With PBEsol, we obtain for TiNb2CN2 (Imm2, #44) (+0.75% [001] uniaxial strain) a lattice constant a of 3.057 Å, a lattice constant b of 4.333 Å, a lattice constant c of 9.369 Å, a density of 7.324 g/cm³, a mean distance to the nearest neighbour of 2.145 Å and a shortest distance from Nb to its first shell of neighbours of 2.168 Å. Calculations on a 2D form of In3GaSe4 with PBE (remark: doubtful) yield an ionization potential of 5.96 eV. With r2SCAN, we obtain for Nb3Mo2N5 (C2/m, #12) a density of states within about 0.2 eV of the Fermi level of 0.461 states/eV per atom. Calculations on MnFeCo6 (P4/mmm, #123) with PET-OMat-S (machine-learned potential) yield a volume of 11.0 Å³ per atom. Calculations on La2YAl3O9 (P4/mmm, #123) with PBE yield an energy of formation of -3.23 eV per atom. Calculations on Al6N5P (Cm, #8) with PBEsol+D3 yield a mean electron mass of 0.27 electron masses. Calculations on Mo6PbSn (Pm-3, #200) with PET-OMAD-S (machine-learned potential) yield a lowest optical phonon at the zone centre (negative if imaginary) of 96.38 cm⁻¹. Calculations on GeTiO4 (P-42_1m, #113) with PBE yield a hole mass (harmonic mean over directions) of 1.734 m_e. With PET-MAD-S 1.6 (machine-learned potential), we obtain for Ga5NP2As2 (R3m, #160) a shear modulus (Hill average) of 45.84 GPa, a Young's modulus (Hill average) of 116.1 GPa, an elastic constant C11 of 141.7 GPa, an elastic constant C12 of 61.38 GPa, an elastic constant C13 of 38.66 GPa and an elastic constant C33 of 183.7 GPa. With AM05, we obtain for Pb2ZrTiO6 (R3m) (-2% uniaxial strain along [0001]) a computed band gap of 2.56 eV. Calculations on octalithium plumbate (R-3, #148) (-1.6% [0001] uniaxial strain) with PBE yield a computed smallest direct gap of 2.761 eV. With PBEsol, we obtain for HgZnTe2 (R3m) (+1% biaxial strain in the (0001) plane) a strain normal to the (0001) plane of -0.730 %. With PBE, we obtain for BaMn9Ge4 (I4/mcm, #140) a volume of 14.3 Å³ per atom. Calculations on niobium diarsenide (I4/mmm, #139) with r2SCAN yield an elastic constant C13 of 73.83 GPa, an elastic constant C33 of 282.2 GPa, an elastic constant C44 of 77.69 GPa, a Poisson's ratio (Hill average) of 0.234, a longitudinal speed of sound in a polycrystal of 5.795 km/s and a transverse speed of sound in a polycrystal of 3.416 km/s. Calculations on In3Ga4AlSe8 (P3m1, #156) (+1% [1-100] uniaxial strain) with HSE06@PBE yield a computed smallest direct gap of 1.206 eV. Calculations on BiPb2NbO6 (Pmm2, #25) with LDA (remark: doubtful) yield a hole mass (harmonic mean over directions) of 1.560 m_e. With SevenNet-l3i5+D3(BJ) (machine-learned potential), we obtain for AlInGa2O6 (P-3m1) a lowest optical phonon at the zone centre (negative if imaginary) of 95.01 cm⁻¹. Calculations on SnTiO3 (Imma) with MACE-MPA-0 (machine-learned potential) yield a shear modulus (Hill average) of 69.29 GPa, a Young's modulus (Hill average) of 181.4 GPa, a Poisson's ratio (Hill average) of 0.309, a longitudinal speed of sound in a polycrystal of 6.606 km/s, a transverse speed of sound in a polycrystal of 3.471 km/s and an elastic Debye temperature of 499.4 K. Calculations on Cu4SnSiO8 (F-43m) with SevenNet-l3i5 (machine-learned potential) yield a volume of 10.7 Å³ per atom. Calculations on Sn3SiO8 (P2/m) (at 5 GPa) with PBEsol yield a volume of 10.8 Å³ per atom. With HSE06, we obtain for Be3ZnO4 (Amm2, #38) (shear strain of +1.2% between the [001] and [010] directions) a computed smallest direct gap of 5.531 eV. With MACE-MPA-0 (machine-learned potential), we obtain for Al3As2Sb (I-4m2, #119) (-1.5% [001] uniaxial strain) an energy relative to the unstrained cell of 0.908 meV/atom and a uniaxial stress, positive in tension of -0.757 GPa. Calculations on TaMoS4 (P-6m2, #187) (under biaxial strain of +1% in the (0001) plane) with PBE+D3(BJ) yield a lowest optical phonon at the zone centre (negative if imaginary) of 26.36 cm⁻¹. Calculations on Cu2InScO4 (P312, #149) with PBEsol yield a computed band gap of 1.06 eV.